Calculated properties

| compound | symmetry | case | functional | remark | result |
|---|---|---|---|---|---|
| a free-standing (101) film of 6 cation layers cut from tetragonal (P42/nmc) Hf0.5Zr0.5O2 | - | indexed on a 3.6 × 3.6 × 5.2 Å cell, Hf and Zr in alternate planes, 1×2 cell, bare, doped with 2 La for Hf and 1 O vacancy per 90 Å² cell, dopants in the outermost cation layer at the face with the lower vacuum level before doping | one-shot HSE06 on r2SCAN+rVV10 orbitals and geometries | not checked against measurements | solution energy (hexagonal La₂O₃ consumed, monoclinic HfO₂ formed) -1.579 eV per La |
| the reaction MoF6* → MoF5* + F* on Mo(321) precovered with 10.8 O per nm² | - | 1.11 nm² cell | r2SCAN+rVV10//rev-vdW-DF2 | the same calculation in rev-vdW-DF2 missed its lab check on clean surfaces' barriers; the layer rearranges into a higher form than its reference, and a lower one may exist; it may split as it lands; further bonds break past the saddle | ETS − EIS, with the adsorbed reactant as initial state 0.28 eV |
| hydroxylated hexagonal La₂O₃(0001) with a surface OH concentration of 10.0 × 10¹⁴ cm⁻² | - | C atom (in C6H18N3Zr; bonded to 3 H and N; one of 6 alike) of the adsorbed product of the step O-H* + Zr(NMe2)4 → O-Zr(NMe2)3* + HNMe2, adsorbed at an areal density of 0.83/nm² | r2SCAN ΔSCF on r2SCAN+rVV10 geometries | not checked against measurements; one of several forms of this termination; the surface is metastable, as it has a lower form; the product may have lower forms | initial-state part of the C 1s shift (relative to C bonded to 3 H and N in gaseous Zr(NMe2)4, a mean over 8 such atoms) -0.95 eV |
| the reaction TiCpCl3* + SiH3* → TiCpCl2* + SiH3Cl* on Si/Ti-terminated Ti5Si3(0001) | - | - | optB88-vdW//rev-vdW-DF2 | this method puts whole depositions too far uphill; the program warned about an electronic state; an adsorbate's ring lies on the surface, and has nearly left its metal | reaction energy with each species adsorbed separately -0.89 eV |
| amorphous indium gallium zinc oxide with an atomic ratio of In:Ga:Zn = 1:1:4 | - | O atom (bonded to 4 Zn at 1.95 to 2.02 Å), quenched, defect-free, sample ID 5 | r²SCAN | such values missed their lab check; a learned potential made the glass; the sign means little, as η is near 1 | nuclear quadrupole coupling constant C_Q of ¹⁷O 1.71 MHz; EFG asymmetry parameter η 0.91 |
| originally bare wurtzite ZnO(101̄0) on which O has been replaced by 2 F at 4.5 per nm² | - | recoil ejection of ZnF from the surface, one trajectory at a recoil energy of 7.219 eV, collective outward-normal kick to ZnF including bridging ligands, 1 Zn-O, 4 Zn-F and 1 F-Zn surface bonds, Zn 0.88 Å below the highest atom, 1.34 nm² cell, 0 K, departing species defined as the kicked atoms and any ligands hanging on them, excluding any that split off | r2SCAN molecular dynamics | may be off, as the trajectory didn't conserve energy well | surface-normal kinetic energy of the escaping fragment at 14.16 fs 6.41 eV; surface-normal kinetic energy of the escaping fragment at 27.95 fs 5.45 eV; surface-normal kinetic energy of the escaping fragment at 42.36 fs 4.53 eV; surface-normal kinetic energy of the escaping fragment at 58.47 fs 3.38 eV; surface-normal kinetic energy of the escaping fragment at 79.42 fs 2.20 eV; surface-normal kinetic energy of the escaping fragment at 100.42 fs 1.82 eV |
| Ni(CH₃C(CH₂)CH₃) on the Al-terminated NiAl(100) surface | - | - | r2SCAN+rVV10//rev-vdW-DF2 | the same calculation in rev-vdW-DF2 missed its lab check | formation energy referenced to solid Ni and gas-phase CH₄ and H₂ 1.86 eV |
| GaInO₄Zn | #10 | zinc-on-gallium antisite adjacent to a lithium-for-zinc substitution, Ga and Zn ordered in rows, charge -1, spin 1/2, about C1 symmetry, nucleus: Zn with 5 O at 1.98 to 2.24 Å, part of the defect, 2.01 Å from the atom with the most spin | DD-PBE0 on HSE06 geometries | - | quadrupole coupling constant of ⁶⁷Zn 8.80 MHz; spin density integrated over the atom's Voronoi cell -0.003 electrons |
| argutite (GeO₂) | - | nitrogen-for-oxygen substitution adjacent to a nitrogen-for-oxygen substitution, charge +1, spin 1/2, about C1 symmetry, nucleus: Ge with 5 O at 1.86 to 1.94 Å and 1 N at 1.96 Å, 2.74 Å from the atom with the most spin | HSE | this charge is never the stable one | e²qQ/h of ⁷³Ge 30.9 MHz; EFG asymmetry parameter η 0.44; spin density integrated over the atom's Voronoi cell 0.015 electrons; s-orbital spin population in the atom's PAW sphere 0.007 electrons; PAW-sphere p spin population of the atom 0.009 electrons; d-orbital spin population in the atom's PAW sphere 0.003 electrons |
| reaction Ir(C2H4)2(Cp)* → Ir(C2H4)(Cp)* + C2H4* on Ir(111) precovered with 1.9 (Cp) per nm² | - | simulation cell of 1.61 nm² in the surface plane | optB88-vdW//rev-vdW-DF2 | the same calculation in rev-vdW-DF2 missed its lab check on clean surfaces' barriers; the layer has a lower arrangement that the search missed; the barrier may be too high, as the path starts above the reactants' lowest state; it binds differently on the clean surface; the clean surface's value is doubtful | difference in gas-referenced transition-state energy between the covered and clean surfaces (covered − clean) 0.05 eV |
| subsurface interstitial O under the Co/Si-terminated CoSi(100) surface | - | the most weakly bound atom of an adsorbed layer of 5.1 O atoms/nm² (4 per cell), with the others left on the surface, most stable site up to 2.15 Å deep | r2SCAN+rVV10 on rescaled rev-vdW-DF2 geometries | the same calculation in rev-vdW-DF2 missed its lab check on pure metals; the slab may have a lower magnetic state | relative energy (on-surface oxygen taken as zero) 1.68 eV |
| reaction TaCpN* → Ta(Cp)* + N* on N-terminated ε-TaN(10-11) | - | - | RPBE//rev-vdW-DF2 | the saddle has no imaginary mode on a rigid slab | ETS − EIS, with the adsorbed reactant as initial state 0.93 eV |
| Si_Hf point defect close to the interface of amorphous HfO₂ on amorphous In₃GaZn₂O₈ | - | 0.2 Å into the amorphous In3GaZn2O8 from interface 1, at a site bonded to 6 O, Fermi level at the VBM of amorphous In3GaZn2O8, against Si and hcp Hf | HISS | one site in one model; a hybrid's energy for a metal is a doubtful reference; not checked against measurements | E_f (q = +1) 1.93 eV |
| amorphous In-Ga oxide (In:Ga = 1:5) | - | O atom (bonded to 3 Ga; 2.66 Å from the defect) at an O vacancy holding one H (charge -1; as H on metal; the missing O was bonded to 1 In and 2 Ga; nearest metals Ga at 1.6 Å, Ga at 2.0 Å, In at 2.2 Å, Ga at 3.3 Å and Ga at 3.3 Å) | HSE06 on r2SCAN geometries | such values missed their lab check; a learned potential made the glass; metals trap two of the electrons, and in HSE06 such forms are almost never as stable as charge +1 | nuclear quadrupole coupling constant C_Q of ¹⁷O 4.75 MHz |
| Si | - | interstitial nitrogen adjacent to tin on a lattice site, μ_tot(q = +1) = 0 μB, μ_tot(q = 0) = 1 μB | DD-r2SCAN + one-dimensional multiphonon theory with HSE06 coupling | from an extrapolated curve; other routes probably dominate; such values missed their lab check badly, and real capture can be far faster | σn (direct multiphonon, 300 K, q = +1) 2e-20 cm² |
| hydroxylated m-ZrO₂(1̄11) at a bridging OH coverage of 4.5 nm⁻² | - | C atom (in C7H10NZr; bonded to 3 H and N) of the adsorbed product of the step O-Zr(C5H5)(NMe2)2* → O-Zr(C5H5)(NMeCH2)* + HNMe2 (earlier: ZrCp(NMe2)3 binds at O-H and loses NMe2 as HNMe2), adsorbed at an areal density of 0.75/nm² | PBEsol ΔSCF on r2SCAN+rVV10 geometries | not checked against measurements; the product may have lower forms | C 1s binding energy shift with respect to C bound to 3 H and one N in gas-phase CpZr(NMe2)3 -0.76 eV |
| Ge(110), with one H on each top Ge atom | - | etch step (*Ge)(*GeH)GeF2 + HF(g) + H2O(g) → (*GeH)GeF3 + *GeH + H2O(g) (HF breaking the Ge-Ge back bond, with H2O as the proton's relay; once the site has reacted with 1 HF), 1.36 nm² cell | RPBE//r2SCAN+rVV10 | not checked against measurements | co-adsorption energy of the two reactant molecules (negative if bound) -0.46 eV; reaction energy E_rxn (separated reactants to separated products, best of the sites sampled) -0.59 eV |
| amorphous Ga₂O₃ | - | O atom (bonded to 3 Ga; 3.68 Å from the defect) (the lower in coupling of 2 such) at an O vacancy holding two H (charge 0; as two H on metals; the missing O was bonded to 3 Ga; nearest metals Ga at 1.9 Å, Ga at 2.2 Å, Ga at 2.6 Å, Ga at 2.7 Å and Ga at 2.9 Å) | HSE06 on r2SCAN geometries | such values missed their lab check; a learned potential made the glass | nuclear quadrupole coupling constant C_Q of ¹⁷O 5.89 MHz |
| H-terminated Ge(001)-(2×1) except at the reaction site | - | reaction SiHCl3(g) → SiHCl2* + Cl* (dissociative adsorption; SiHCl2 goes to the Ge atom and Cl to the Sn atom) at the two atoms of one dimer (bare Ge and bare Sn), 2.56 nm² slab cell | RPBE//r2SCAN+rVV10 | r2SCAN+rVV10 missed its lab check on barriers | activation barrier relative to the adsorbed state 0.59 eV; ETS − E(separated reactants) 0.85 eV; barrier for the reverse reaction 1.31 eV; overall energy barrier (largest rise from any state to a later one) 0.85 eV |
| MoP | #187 | interstitial oxygen, H₂O/H₂ atmosphere at 1 bar per gas, in the absence of compound formation | r2SCAN+rVV10 on rescaled r2SCAN geometries | not checked against measurements | common logarithm of the equilibrium O-to-host atom ratio in solid solution at 100 °C -35.6; common logarithm of the equilibrium O-to-host atom ratio in solid solution at 400 °C -20.8; common logarithm of the equilibrium O-to-host atom ratio in solid solution at 800 °C -13.8 |
| reaction AlI* + H* → Al* + HI* on Al-terminated D023-ZrAl3(110) | - | - | rev-vdW-DF2 | this method puts whole depositions too far uphill | reaction energy with each species adsorbed separately 1.45 eV |
| Ruddlesden-Popper Ba4Zr3O10 | - | (001) film at +2% biaxial strain, space group Cmce, the ideal Ruddlesden-Popper cell's axes a ≤ b, single domain at 0 K and fixed strain | GGA-PBEsol | not checked against measurements; its symmetry isn't settled | average total (electronic + ionic) dielectric constant 107; total (electronic + ionic) out-of-plane dielectric constant 26.1; static dielectric tensor component εaa 147; static κ along the b axis 147; c-axis static κ 26.1 |
| isolated Ti adatom on strained Ta(110) (in-plane εxx = εyy = −3%) | - | - | r2SCAN+rVV10 | functionals disagree on its spin | shortest distance to an Ta atom at the transition state of the lowest-barrier hop 2.61 Å; vertical distance above the clean surface's outermost atom at the saddle of the minimum-barrier hop 2.08 Å; Bader charge at the saddle point for the most favorable hop 0.59 e; absolute Hirshfeld spin moment of the adatom at the saddle point of the easiest hop 1.69 μ_B |
| gaseous AlS | - | name: aluminium monosulfide | binary-encounter-Bethe (BEB) theory on G0W0 levels//ωB97X-D3(BJ) | not checked against measurements | Maxwell-averaged electron ionisation rate coefficient ⟨σv⟩ at Te = 2 eV 6.4e-16 m³/s; Maxwell-averaged electron ionisation rate coefficient ⟨σv⟩ at Te = 3 eV 4.2e-15 m³/s; Maxwell-averaged electron ionisation rate coefficient ⟨σv⟩ at Te = 5 eV 2.1e-14 m³/s; Maxwell-averaged electron ionisation rate coefficient ⟨σv⟩ at Te = 10 eV 8.3e-14 m³/s |